Calculated properties

LaPTe(010) surface [Pnma], film thickness 8.0 Å / r²SCAN+D4 / ionization potential: 4.54 eV
NbW4Mo5 [P4/mmm], neutral Mo-on-Nb antisite, 40-atom cell / GGA-PBEsol / density of states within about 0.4 eV of the Fermi level: 0.537 states/eV per atom
Mg3Ir2Ag intermetallic [P4/mmm], (110) face, film thickness 6.7 Å / MS-PBEl / density of states within about 0.2 eV of the Fermi level: 0.767 states/eV per atom
ordered Sn0.1875Ge0.8125 [Cm], substitutional Tl on the Sn site (TlSn) (site 3 of 3), substitution level 1/6 / GGA-PBEsol / substitution energy: 0.93 eV
Ba2Cu3O5 (barium copper oxide) [Cmmm] / rMS-RPBEl / density of states within about 0.4 eV of the Fermi level: 0.264 states/eV per atom
Sc6CuTe2 (scandium copper telluride) [P-62m] / r²SCAN / lattice constant a: 7.768 Å / lattice constant c: 3.776 Å
cristobalite-type GeO2(100) surface [P41212], film thickness 12.5 Å / DFT-LDA (remark: doubtful: it includes the strain energy of another functional's geometry) / surface energy: 0.46 J/m2
S8Se2TaW4 [Cm] / r²SCAN+D3(BJ) / density of states within about 0.4 eV of the Fermi level: 0.221 states/eV per atom
BaPdS2 (barium palladium sulfide) [Cmcm], (110) face, film thickness 5.7 Å / AM05 / surface energy: 0.40 J/m2
Y2RhAl4Ge2 (yttrium rhodium aluminum germanide) [I4/mmm], (001) face, film thickness 9.8 Å / HSE / calculated band gap: 0.00 eV
Ca2LaAg2Ge2 (calcium lanthanum silver germanide) [R-3m], (11-20) face, film thickness 11.4 Å / HSE (remark: doubtful: it includes the strain energy of another functional's geometry) / surface energy: 0.92 J/m2
Co3Al [Fm-3m], Fe substituting for Co (next to 4 Al and 4 Co), 1 in 24 / r²SCAN+rVV10 / density of states within about 0.4 eV of the Fermi level: 0.754 states/eV per atom / spin polarisation near the Fermi level: -57.74 % / net spin moment of the cell: 39.56 μB / largest spin moment on one atom: 2.573 μB
Ca4Bi2O [I4/mmm] / HSE / calculated widest gap near the Fermi level: 1.446 eV / calculated gap between filled and empty levels: 1.446 eV
MnFePdNi intermetallic [P3m1], (11-20) face, film thickness 5.1 Å / GGA-PBEsol / mean distance to the nearest neighbour: 2.384 Å / distance between the film's outermost nuclei: 4.353 Å / shortest distance between two atoms: 2.220 Å
Y2Co4GaGe3 (yttrium cobalt gallium germanide) [P-4m2], substitutional Si on the Ga site (SiGa), substitution level 1/4 / GGA-PBEsol / density of states within about 0.4 eV of the Fermi level: 0.771 states/eV per atom
Ti2Ag intermetallic [I4/mmm], substitutional Hf on the Ag site (HfAg), substitution level 1/9 / r²SCAN+SOC / density of states within about 0.4 eV of the Fermi level: 0.821 states/eV per atom
Na5LiO6 (sodium lithium oxide) [R32] / r²SCAN / formation energy: -1.21 eV/atom
MgAgCl3 (magnesium silver chloride) [P-31m], (10-10) face, film thickness 22.7 Å / HSE / calculated band gap: 4.58 eV
V2MoGe6 [C222], (001) surface, 13.2 Å film / r²SCAN / density of states within about 0.2 eV of the Fermi level: 0.595 states/eV per atom / spin polarisation near the Fermi level: 15.63 % / largest spin moment on one atom: 1.928 μB
BaMnFeAs2 (barium manganese iron arsenide) [I-4m2], (100) face, film thickness 5.9 Å / HSE / density of states within about 0.2 eV of the Fermi level: 0.264 states/eV per atom / spin polarisation near the Fermi level: 44.59 % / largest spin moment on one atom: 3.957 μB
PtNiSi [P4/nmm], In substituting for Si, 1 in 8 / r²SCAN+SOC / substitution energy: 1.60 eV
ordered Ga0.375Al0.625P [Amm2], neutral P vacancy defect (VP) (site 6 of 6), 32-atom supercell, referenced to the pure elements / GGA-PBEsol / formation energy: 4.04 eV
HfZrO4 [I41md], neutral Zr vacancy, 48-atom cell / r²SCAN / calculated widest gap near the Fermi level: 3.143 eV / calculated gap between filled and empty levels: 0.905 eV
GeS2 [Pc], substitutional Br on the S site (BrS) (site 7 of 12), substitution level 1/24 / GGA-PBEsol (remark: doubtful) / net spin moment of the cell: 0.333 μB / largest spin moment on one atom: 0.073 μB